Relaxed structures from a DFT study of interstitial H near the interface of HfO2 on GaN(0001)

They can include metastable forms and reference structures, such as a clean host or a free molecule. Learned potentials proposed many of the starting structures, and made any amorphous part.

A periodic cell (Ga75H5Hf36N75O73, charge -1), relaxed in r2SCAN:
264
Lattice="11.4785 0 0 -0.4415 11.47 0 0.3635 -0.1144 23.3649" pbc="T T T"
N 6.72 0.402 0.099
N 8.964 2.575 0.075
N 5.806 3.325 0.086
N 4.918 6.362 0.13
N 1.847 7.05 0.111
N 10.243 7.869 0.104
N 0.996 10.247 0.108
N 0.553 1.559 0.195
N 2.62 3.904 0.177
N 10.937 4.698 0.204
N 6.997 8.623 0.215
N 4.179 9.333 0.235
N 8.01 5.624 0.277
N 9.326 10.905 0.341
N 3.681 0.937 0.404
Ga 4.393 4.535 0.711
Ga 1.291 5.254 0.698
Ga 0.575 8.408 0.694
Ga 8.806 9.064 0.738
Ga 8.483 0.828 0.784
Ga 10.737 2.892 0.84
Ga 7.562 3.766 0.775
Ga 9.833 6.098 0.843
Ga 2.8 10.564 0.774
Ga 5.398 1.597 0.9
Ga 2.251 2.169 0.899
Ga 3.543 7.576 0.867
Ga 5.846 10.066 0.852
Ga 6.629 6.849 0.951
Ga -0.34 11.359 1.002
N 4.461 4.554 2.728
N 1.365 5.301 2.738
N 0.515 8.377 2.71
N 8.884 9.121 2.739
N 8.473 0.748 2.761
N 5.385 1.521 2.833
N 2.268 2.226 2.849
N 10.683 2.98 2.81
N 7.587 3.799 2.759
N 9.779 6.094 2.798
N 3.585 7.599 2.814
N 5.832 9.959 2.814
N 2.731 10.643 2.775
N 6.673 6.841 2.861
N -0.372 11.392 2.901
Ga 6.719 0.254 3.441
Ga 3.61 0.957 3.416
Ga 8.908 2.52 3.419
Ga 5.806 3.321 3.401
Ga 2.696 4.043 3.379
Ga 11.104 4.79 3.394
Ga 8.026 5.572 3.436
Ga 4.891 6.315 3.425
Ga 1.801 7.077 3.383
Ga 10.232 7.883 3.39
Ga 7.134 8.648 3.422
Ga 4.061 9.392 3.404
Ga 0.986 10.116 3.434
Ga 9.31 10.897 3.421
Ga 0.51 1.726 3.476
N 6.71 0.224 5.387
N 3.608 0.973 5.374
N 0.501 1.744 5.42
N 8.904 2.513 5.388
N 5.812 3.297 5.362
N 2.71 4.05 5.36
N 11.097 4.805 5.376
N 8.018 5.579 5.393
N 4.916 6.34 5.381
N 1.817 7.097 5.364
N 10.221 7.874 5.367
N 7.138 8.633 5.384
N 4.052 9.388 5.371
N 0.957 10.142 5.394
N 9.329 10.912 5.38
Ga 8.47 0.725 6.025
Ga 5.378 1.499 5.976
Ga 2.282 2.258 5.984
Ga 10.665 3.033 6.037
Ga 7.579 3.792 6.006
Ga 4.476 4.558 5.991
Ga 1.383 5.317 6.005
Ga 9.788 6.091 6.014
Ga 6.681 6.855 6.015
Ga 3.584 7.611 6
Ga 0.501 8.363 6.024
Ga 8.898 9.135 6.033
Ga 5.812 9.905 6.007
Ga 2.727 10.658 6.002
Ga 11.099 11.42 6.008
N 5.389 1.486 7.92
N 2.282 2.26 7.936
N 4.489 4.562 7.941
N 11.538 -0.029 7.964
N 8.473 0.713 7.98
N 10.674 3.039 8.017
N 7.588 3.79 7.96
N 1.384 5.323 7.983
N 9.781 6.092 7.986
N 6.678 6.864 7.981
N 3.58 7.614 7.97
N 0.489 8.37 7.988
N 8.897 9.145 7.995
N 5.806 9.902 7.96
N 2.719 10.664 7.953
Ga 3.621 0.99 8.539
Ga 5.808 3.268 8.542
Ga 6.696 0.208 8.591
Ga 0.535 1.74 8.602
Ga 8.895 2.496 8.593
Ga 2.73 4.039 8.557
Ga 8.007 5.585 8.595
Ga 4.906 6.344 8.604
Ga 1.821 7.109 8.619
Ga 7.129 8.653 8.642
Ga 4.046 9.398 8.601
Ga 0.943 10.17 8.575
Ga 11.1 4.839 8.65
Ga 10.199 7.87 8.661
Ga 9.357 10.918 8.655
N 6.705 0.198 10.537
N 3.645 0.998 10.463
N 5.813 3.253 10.47
N 2.764 4.03 10.497
N 7.982 5.581 10.547
N 0.935 10.188 10.511
N 0.564 1.755 10.578
N 8.893 2.478 10.563
N 4.878 6.348 10.573
N 1.799 7.111 10.606
N 10.186 7.872 10.625
N 7.119 8.675 10.595
N 4.033 9.409 10.556
N 9.378 10.928 10.621
N 11.108 4.853 10.669
Ga 2.371 2.255 11.133
Ga 10.674 3.022 11.082
Ga 7.549 3.777 11.066
Ga 4.524 4.522 11.144
Ga 6.669 6.89 11.147
Ga 0.468 8.442 11.143
Ga 2.708 10.709 11.089
Ga 8.444 0.667 11.184
Ga 5.397 1.487 11.158
Ga 1.474 5.274 11.162
Ga 3.567 7.652 11.205
Ga 11.581 -0.029 11.273
Ga 9.702 6.112 11.324
Ga 5.773 9.938 11.273
Ga 8.877 9.153 11.363
O 10.592 2.801 12.932
O 7.516 3.678 12.934
H 8.85 9.242 12.913
O 2.499 11.02 12.869
O 5.378 1.282 12.958
O 2.511 2.358 13.017
O 4.806 4.231 12.968
O 2.09 5.282 12.966
O 6.421 6.912 12.987
O 0.623 8.631 13.018
O 0.328 0.078 13.142
O 8.309 0.621 13.105
O 9.245 6.228 13.098
O 3.391 7.888 13.085
O 5.643 9.935 13.13
Hf 8.819 2.478 13.931
Hf 1.54 7.051 13.911
Hf 0.696 1.946 13.989
Hf 6.461 5.117 14.093
Hf 3.919 0.843 14.151
Hf 5.151 8.059 14.177
Hf 3.374 4.369 14.394
Hf 1.234 10.208 14.36
O 4.716 6.066 14.613
Hf 6.888 11.103 14.64
O 11.443 6.007 14.706
Hf 9.432 6.194 15.042
O 6.824 9.023 14.982
O 1.461 3.463 15.136
O 8.958 4.112 15.077
O 1.871 0.822 15.168
O 3.093 10.477 15.169
O 10.462 1.845 15.373
O 3.975 2.538 15.441
O 5.578 0.419 15.531
O 7.763 1.719 15.54
O 2.425 5.942 15.461
O 1.485 8.301 15.495
O 7.432 6.325 15.576
O 6.008 4.113 15.767
O 11.329 10.163 15.827
O 8.554 10.74 15.86
O 4.321 8.427 16.105
O 9.688 7.955 16.244
Hf 0.709 4.957 16.35
Hf 10.708 0.193 16.684
Hf 5.994 2.247 16.721
Hf 7.837 8.878 16.667
Hf 4.229 10.437 16.848
Hf 9.361 3.143 16.94
O 9.989 5.26 16.882
Hf 2.526 2.171 17.033
Hf 2.991 7.228 16.989
O 6.259 10.211 17.137
Hf -0.015 8.614 17.225
O 2.438 4.268 17.31
O 4.601 5.872 17.277
Hf 6.625 5.482 17.426
O 0.835 1.175 17.546
O 0.709 6.616 17.544
O 7.519 3.481 17.591
O 11.406 3.567 17.58
O 3.579 0.52 17.671
O 6.894 7.525 17.893
O 2.015 8.964 17.885
O 9.805 1.436 18.064
O 4.453 2.877 18.091
O 10.626 10.232 18.23
O 6.093 0.937 18.346
O 8.185 9.621 18.683
Hf 3.734 4.772 18.798
O 4.425 9.852 18.833
Hf 10.381 5.652 18.876
O 8.407 5.814 18.863
O 3.196 6.903 19.037
O 10.324 7.683 19.126
Hf 11.59 2.28 19.192
O 5.832 4.913 19.238
Hf 6.362 10.616 19.193
O 2.273 2.425 19.274
Hf 4.257 1.226 19.62
O 10.083 3.715 19.618
Hf 7.904 7.64 19.697
Hf 2.863 9.001 19.727
O 1.876 4.935 19.923
Hf 9.626 10.544 19.975
O 2.322 10.797 20.348
O 8.324 0.206 20.45
O 11.337 0.669 20.407
O 6.401 8.933 20.44
O 5.531 2.553 20.676
O 1.252 7.84 20.716
O 5.676 0.101 20.754
O 9.008 8.804 21.024
Hf 6.166 4.471 21.127
O 4.023 4.771 21.051
O 10.249 5.875 21.079
O 0.328 3.042 21.241
Hf 2.559 6.426 21.233
O 6.925 6.494 21.179
O 3.927 7.966 21.207
O 11.176 9.915 21.226
O 7.947 3.438 21.271
Hf 10.796 7.895 21.323
O 2.969 1.52 21.443
Hf 2.288 3.447 21.389
Hf 7.045 1.384 21.524
Hf 1.438 0.024 21.659
Hf 10.018 3.913 21.679
H 1.568 5.095 22.101
Hf 5.749 8.02 22.07
H 8.259 5.747 22.652
H 9.802 10.792 22.696
H 3.997 0.939 22.751

A periodic cell (Ga75H5Hf36N75O73, charge +1), relaxed in r2SCAN:
264
Lattice="11.4785 0 0 -0.4415 11.47 0 0.3635 -0.1144 23.3649" pbc="T T T"
N 10.252 7.877 0.045
N 6.717 0.417 0.072
N 0.602 1.646 0.114
N 8.964 2.625 0.061
N 5.796 3.365 0.086
N 10.987 4.763 0.118
N 4.898 6.355 0.102
N 1.828 7.017 0.07
N 1.002 10.256 0.091
N 2.62 3.93 0.157
N 6.997 8.632 0.18
N 4.16 9.332 0.195
N 8.014 5.633 0.268
N 9.339 10.946 0.292
N 3.7 0.953 0.44
Ga 0.541 8.427 0.677
Ga 8.823 9.084 0.682
Ga 8.488 0.857 0.76
Ga 10.749 2.946 0.803
Ga 7.555 3.791 0.805
Ga 4.402 4.562 0.757
Ga 1.286 5.255 0.774
Ga 9.84 6.135 0.823
Ga 5.84 10.066 0.835
Ga 2.806 10.576 0.788
Ga 5.416 1.62 0.91
Ga 6.632 6.861 0.934
Ga 3.55 7.582 0.859
Ga -0.331 11.426 0.947
Ga 2.27 2.166 0.962
N 8.475 0.77 2.728
N 4.458 4.57 2.736
N 1.369 5.318 2.736
N 0.516 8.393 2.68
N 8.888 9.142 2.692
N 5.395 1.543 2.829
N 10.689 3.012 2.768
N 7.585 3.819 2.76
N 9.784 6.109 2.771
N 6.67 6.859 2.837
N 3.579 7.613 2.79
N 5.828 9.976 2.786
N 2.732 10.657 2.768
N -0.366 11.43 2.844
N 2.274 2.25 2.867
Ga 6.728 0.268 3.431
Ga 3.623 0.966 3.426
Ga 8.914 2.537 3.406
Ga 5.81 3.336 3.419
Ga 2.703 4.064 3.411
Ga 11.094 4.811 3.403
Ga 8.027 5.597 3.428
Ga 4.894 6.339 3.428
Ga 1.799 7.108 3.388
Ga 10.227 7.904 3.373
Ga 7.141 8.669 3.4
Ga 4.062 9.407 3.402
Ga 0.978 10.141 3.414
Ga 9.317 10.917 3.388
Ga 0.501 1.752 3.473
N 10.219 7.891 5.343
N 9.331 10.929 5.346
N 6.713 0.237 5.37
N 3.609 0.988 5.369
N 0.497 1.763 5.404
N 8.907 2.529 5.367
N 5.812 3.313 5.363
N 2.709 4.069 5.364
N 11.096 4.821 5.366
N 8.017 5.597 5.376
N 4.914 6.358 5.371
N 1.815 7.115 5.351
N 7.138 8.651 5.357
N 4.052 9.402 5.357
N 0.952 10.162 5.368
Ga 8.473 0.739 6.012
Ga 5.382 1.51 5.975
Ga 2.279 2.27 5.984
Ga 10.663 3.048 6.036
Ga 7.585 3.809 5.999
Ga 4.479 4.578 5.995
Ga 1.379 5.337 6.008
Ga 9.784 6.111 6.006
Ga 6.684 6.875 6.006
Ga 3.583 7.629 5.999
Ga 0.495 8.384 6.012
Ga 8.896 9.155 6.016
Ga 5.814 9.919 5.999
Ga 2.724 10.671 5.995
Ga 11.095 11.437 5.998
N 5.388 1.496 7.913
N 2.278 2.273 7.928
N 7.59 3.802 7.948
N 4.489 4.577 7.936
N 5.804 9.912 7.949
N 2.716 10.677 7.942
N 11.535 -0.014 7.95
N 8.472 0.727 7.966
N 10.671 3.051 8.008
N 1.378 5.337 7.975
N 9.776 6.107 7.971
N 6.677 6.878 7.968
N 3.578 7.629 7.96
N 0.484 8.386 7.972
N 8.893 9.161 7.977
Ga 3.619 1.003 8.532
Ga 5.81 3.279 8.529
Ga 2.728 4.052 8.545
Ga 6.695 0.217 8.583
Ga 0.531 1.753 8.598
Ga 8.893 2.507 8.589
Ga 11.091 4.851 8.639
Ga 8.002 5.599 8.585
Ga 4.906 6.361 8.595
Ga 1.817 7.125 8.606
Ga 10.193 7.886 8.646
Ga 7.128 8.665 8.637
Ga 4.045 9.412 8.594
Ga 0.938 10.184 8.563
Ga 9.353 10.931 8.644
N 6.701 0.204 10.53
N 3.639 1.014 10.457
N 5.814 3.261 10.454
N 2.76 4.043 10.483
N 7.974 5.591 10.537
N 0.929 10.2 10.5
N 0.56 1.767 10.578
N 8.889 2.486 10.563
N 4.877 6.363 10.564
N 1.793 7.122 10.591
N 10.179 7.883 10.609
N 7.114 8.681 10.593
N 4.027 9.42 10.552
N 9.374 10.937 10.612
N 11.096 4.861 10.654
Ga 5.395 1.498 11.142
Ga 2.365 2.273 11.125
Ga 10.669 3.033 11.08
Ga 7.544 3.788 11.057
Ga 4.526 4.534 11.111
Ga 1.46 5.284 11.127
Ga 6.666 6.898 11.149
Ga 0.461 8.452 11.119
Ga 2.702 10.723 11.071
Ga 8.439 0.672 11.176
Ga 3.56 7.66 11.19
Ga 11.575 -0.019 11.261
Ga 9.694 6.124 11.303
Ga 5.769 9.945 11.269
Ga 8.873 9.163 11.354
O 5.371 1.292 12.945
O 10.591 2.81 12.939
O 7.504 3.679 12.93
O 4.809 4.23 12.938
O 2.046 5.268 12.943
H 8.848 9.254 12.906
O 2.478 11.051 12.851
O 2.492 2.409 13.024
O 6.409 6.9 12.997
O 0.617 8.632 12.998
O 0.32 0.084 13.143
O 8.305 0.617 13.106
O 9.231 6.237 13.079
O 3.378 7.868 13.079
O 5.637 9.93 13.133
Hf 8.808 2.482 13.908
Hf 1.518 7.045 13.888
Hf 0.686 1.934 13.987
Hf 3.928 0.831 14.137
Hf 6.434 5.106 14.098
Hf 5.132 8.041 14.172
Hf 3.331 4.346 14.304
Hf 1.229 10.202 14.33
O 4.689 6.029 14.614
Hf 6.891 11.077 14.63
O 11.422 5.989 14.686
Hf 9.41 6.2 15.015
O 6.814 9.007 14.983
O 8.943 4.111 15.072
O 3.099 10.441 15.125
O 1.894 0.825 15.165
O 1.461 3.409 15.224
O 10.464 1.853 15.392
O 3.985 2.552 15.406
O 2.4 5.887 15.44
O 5.575 0.397 15.526
O 7.77 1.715 15.543
O 1.454 8.287 15.465
O 7.417 6.327 15.61
O 6.041 4.1 15.795
O -0.129 10.193 15.826
O 8.556 10.726 15.882
O 4.301 8.375 16.108
O 9.688 7.966 16.224
Hf 0.666 4.958 16.34
Hf 10.688 0.186 16.688
Hf 6.012 2.228 16.683
Hf 7.818 8.835 16.672
Hf 4.203 10.382 16.812
Hf 9.343 3.141 16.923
O 9.971 5.28 16.858
Hf 2.531 2.19 16.959
Hf 2.962 7.141 16.981
O 6.247 10.203 17.124
Hf -0.018 8.604 17.171
O 4.613 5.848 17.314
O 2.344 4.285 17.427
Hf 6.654 5.461 17.451
O 0.735 6.636 17.466
O 3.561 0.511 17.624
O 0.836 1.264 17.559
O 7.524 3.445 17.616
O 11.329 3.69 17.738
O 2.072 8.941 17.813
O 6.877 7.511 17.933
O 4.429 2.844 18.034
O 9.82 1.443 18.082
O 10.648 10.229 18.235
O 6.096 0.958 18.381
O 8.193 9.598 18.671
Hf 3.788 4.702 18.773
O 8.36 5.756 18.808
O 4.438 9.87 18.823
Hf 10.358 5.571 18.877
O 3.017 6.748 19.054
O 10.363 7.612 19.098
Hf 11.572 2.261 19.223
Hf 6.373 10.586 19.158
O 5.781 4.861 19.325
O 2.286 2.533 19.406
Hf 4.258 1.166 19.541
Hf 2.854 8.986 19.646
O 10.028 3.67 19.733
Hf 7.914 7.558 19.734
Hf 9.605 10.515 19.964
O 2.253 10.794 20.157
O 0.71 5.766 20.421
O 6.421 8.93 20.438
O 8.298 0.184 20.45
O 11.326 0.684 20.483
O 5.641 0.079 20.735
O 5.368 2.581 20.761
H 0.584 4.856 20.778
O 1.358 8.13 20.841
O 3.41 4.728 20.873
O 9.031 8.751 20.988
O 9.729 5.922 21.122
O 3.95 7.902 21.122
O 0.409 3.263 21.195
Hf 6.2 4.402 21.218
O 6.847 6.463 21.177
Hf 10.826 7.774 21.217
O 11.117 9.848 21.194
O 7.876 3.399 21.252
Hf 2.512 6.559 21.324
O 3.019 1.292 21.462
Hf 6.987 1.313 21.504
Hf 2.34 3.091 21.571
Hf 0.992 11.301 21.593
Hf 9.901 3.973 21.713
Hf 5.764 8.029 22.05
H 8.302 5.787 22.646
H 9.794 10.842 22.645
H 4.014 0.912 22.786

A periodic cell (Ga75H5Hf36N75O73, charge +1), relaxed in r2SCAN:
264
Lattice="11.4785 0 0 -0.4415 11.47 0 0.3635 -0.1144 23.3649" pbc="T T T"
N 6.719 0.482 0.07
N 0.599 1.724 0.15
N 8.93 2.68 0.097
N 5.751 3.49 0.065
N 10.243 7.937 0.102
N 0.971 10.341 0.128
N 2.56 4.08 0.154
N 10.935 4.798 0.171
N 4.847 6.488 0.154
N 6.991 8.699 0.189
N 4.149 9.441 0.191
N 3.651 1.073 0.331
N 7.984 5.707 0.272
N 1.807 7.216 0.252
N 9.331 11.013 0.301
Ga 4.356 4.67 0.74
Ga 8.805 9.152 0.702
Ga 8.476 0.924 0.791
Ga 5.386 1.718 0.829
Ga 10.704 3.001 0.835
Ga 7.524 3.863 0.79
Ga 1.217 5.348 0.765
Ga 9.8 6.18 0.843
Ga 0.434 8.596 0.843
Ga 5.83 10.146 0.832
Ga 2.786 10.69 0.765
Ga 2.26 2.302 0.937
Ga 3.573 7.74 0.934
Ga 0.099 0.049 0.968
Ga 6.62 6.928 0.958
N 8.459 0.83 2.748
N 4.434 4.651 2.731
N 1.342 5.415 2.737
N 8.869 9.208 2.71
N 5.37 1.61 2.77
N 10.669 3.075 2.798
N 7.56 3.881 2.756
N 9.756 6.175 2.793
N 3.561 7.701 2.843
N 0.477 8.484 2.777
N 5.812 10.041 2.786
N 2.717 10.743 2.754
N 0.055 0.033 2.864
N 2.262 2.333 2.852
N 6.652 6.926 2.855
Ga 6.699 0.34 3.417
Ga 3.61 1.051 3.41
Ga 8.89 2.602 3.414
Ga 5.781 3.398 3.395
Ga 2.68 4.147 3.402
Ga 11.075 4.879 3.413
Ga 8.002 5.651 3.442
Ga 4.876 6.406 3.444
Ga 1.78 7.182 3.423
Ga 10.184 7.962 3.418
Ga 7.12 8.737 3.412
Ga 4.046 9.498 3.421
Ga 0.969 10.238 3.449
Ga 9.301 10.98 3.407
Ga 0.493 1.825 3.478
N 5.795 3.358 5.347
N 6.695 0.288 5.36
N 3.598 1.041 5.357
N 0.49 1.812 5.411
N 8.893 2.577 5.374
N 2.693 4.122 5.361
N 11.084 4.871 5.376
N 8.001 5.642 5.388
N 4.902 6.407 5.383
N 1.802 7.164 5.376
N 10.199 7.936 5.374
N 7.124 8.699 5.367
N 4.039 9.459 5.37
N 0.944 10.217 5.392
N 9.32 10.974 5.361
Ga 11.524 0.019 6.009
Ga 8.456 0.785 6.009
Ga 5.369 1.559 5.97
Ga 2.271 2.321 5.982
Ga 10.651 3.094 6.037
Ga 7.565 3.85 5.998
Ga 4.466 4.621 5.991
Ga 1.366 5.381 6.019
Ga 9.769 6.15 6.022
Ga 6.671 6.921 6.016
Ga 3.573 7.678 6.009
Ga 0.481 8.432 6.025
Ga 8.878 9.201 6.034
Ga 5.803 9.97 6.003
Ga 2.716 10.727 6.005
N 5.382 1.522 7.907
N 2.276 2.297 7.927
N 7.58 3.826 7.948
N 4.483 4.601 7.932
N 2.712 10.702 7.948
N 11.529 0.011 7.958
N 8.464 0.751 7.962
N 10.666 3.077 8.011
N 1.375 5.36 7.983
N 9.77 6.13 7.984
N 6.67 6.904 7.975
N 3.573 7.653 7.968
N 0.478 8.408 7.981
N 8.883 9.184 7.988
N 5.8 9.937 7.95
Ga 3.617 1.026 8.53
Ga 5.8 3.303 8.529
Ga 2.726 4.075 8.547
Ga 6.689 0.24 8.579
Ga 0.529 1.777 8.596
Ga 8.886 2.53 8.581
Ga 11.089 4.875 8.646
Ga 7.995 5.62 8.587
Ga 4.9 6.38 8.601
Ga 1.813 7.146 8.613
Ga 7.12 8.687 8.646
Ga 4.043 9.433 8.596
Ga 0.934 10.205 8.563
Ga 9.346 10.954 8.642
Ga 10.187 7.909 8.654
N 6.701 0.204 10.523
N 3.647 1.008 10.451
N 5.809 3.267 10.452
N 2.767 4.041 10.482
N 7.975 5.593 10.535
N 0.932 10.194 10.496
N 0.564 1.767 10.576
N 8.891 2.488 10.555
N 4.877 6.362 10.57
N 1.796 7.12 10.598
N 10.179 7.89 10.616
N 7.112 8.682 10.602
N 4.032 9.42 10.551
N 9.373 10.938 10.606
N 11.103 4.866 10.66
Ga 7.544 3.789 11.044
Ga 5.401 1.501 11.136
Ga 2.377 2.268 11.112
Ga 10.671 3.036 11.066
Ga 4.526 4.535 11.13
Ga 1.472 5.278 11.138
Ga 0.464 8.447 11.127
Ga 2.704 10.718 11.06
Ga 11.577 -0.03 11.241
Ga 8.438 0.672 11.162
Ga 6.666 6.895 11.154
Ga 3.563 7.662 11.191
Ga 9.695 6.126 11.298
Ga 5.768 9.947 11.274
Ga 8.872 9.167 11.357
O 5.412 1.257 12.936
O 10.596 2.78 12.92
O 7.501 3.639 12.909
O 2.099 5.24 12.942
H 8.843 9.263 12.91
O 2.511 10.978 12.852
O 2.534 2.323 12.998
O 4.823 4.203 12.954
O 6.407 6.849 13
O 0.631 8.589 13.005
O 0.343 0.017 13.119
O 8.316 0.577 13.092
O 9.225 6.225 13.07
O 3.391 7.842 13.085
O 5.651 9.905 13.136
Hf 0.699 1.874 13.923
Hf 8.814 2.438 13.877
Hf 1.54 6.998 13.887
Hf 3.978 0.753 14.111
Hf 6.465 5.059 14.105
Hf 5.13 7.978 14.186
Hf 3.365 4.287 14.347
Hf 1.249 10.141 14.33
O 4.723 5.993 14.645
Hf 6.921 10.998 14.609
O 11.435 5.935 14.653
O 8.897 4.083 15.029
Hf 9.429 6.157 15.001
O 6.813 8.937 14.969
O 1.466 3.375 15.075
O 3.118 10.383 15.145
O 1.911 0.779 15.152
O 10.47 1.782 15.334
O 4.032 2.439 15.394
O 2.419 5.863 15.422
O 5.62 0.307 15.533
O 7.783 1.679 15.535
O 1.462 8.232 15.489
O 7.434 6.318 15.625
O 6.012 4.047 15.799
O -0.116 10.14 15.8
O 8.554 10.638 15.88
O 4.283 8.292 16.144
O 9.714 7.886 16.246
Hf 0.691 4.848 16.268
Hf 10.687 0.129 16.66
Hf 6.06 2.146 16.685
Hf 7.806 8.696 16.664
O 9.983 5.216 16.809
Hf 4.231 10.302 16.829
Hf 2.537 2.007 16.882
Hf 9.345 3.08 16.87
Hf 2.98 7.021 17.015
O 6.261 10.063 17.139
O 2.467 4.11 17.193
Hf 0.026 8.533 17.167
O 4.571 5.752 17.349
Hf 6.626 5.408 17.442
O 11.34 3.531 17.541
O 0.767 6.478 17.474
O 0.866 1.176 17.592
O 7.53 3.397 17.595
O 3.528 0.348 17.69
O 2.073 8.771 17.925
O 9.788 1.398 18.013
O 6.811 7.444 17.967
O 4.349 2.595 18.121
O 10.68 10.166 18.17
O 6.157 0.834 18.337
O 8.25 9.457 18.648
O 8.408 5.793 18.747
Hf 3.753 4.431 18.751
Hf 10.378 5.622 18.776
O 4.432 9.844 18.872
O 2.976 6.465 19.142
O 10.612 7.628 19.096
Hf 6.451 10.476 19.138
Hf 11.525 2.298 19.19
O 5.811 4.681 19.219
O 1.93 3.155 19.462
Hf 4.379 0.918 19.625
O 10.08 3.771 19.607
Hf 7.897 7.507 19.775
Hf 2.839 8.964 19.76
Hf 9.708 10.408 19.915
O 11.435 0.546 20.281
O 8.418 0.084 20.386
O 6.476 8.871 20.445
O 2.416 10.752 20.382
O 5.558 2.355 20.718
O 5.79 -0.076 20.753
O 3.865 4.526 20.921
O 1.447 7.891 20.93
O 9.936 5.948 21.021
O 9.1 8.683 20.97
Hf 6.14 4.272 21.136
Hf 2.815 6.279 21.128
O 4.018 7.956 21.108
O 2.879 1.523 21.188
O 7.933 3.342 21.224
O 1.223 5.206 21.184
O 6.807 6.389 21.178
O 11.236 9.824 21.196
O 11.518 2.807 21.319
Hf 10.909 7.773 21.284
Hf 7.153 1.243 21.451
Hf 1.431 -0.036 21.596
Hf 1.973 3.322 21.568
Hf 9.937 3.969 21.655
Hf 5.767 8.04 22.086
H 8.234 5.819 22.643
H 3.953 1.068 22.68
H 1.999 7.556 22.709
H 9.767 10.921 22.651
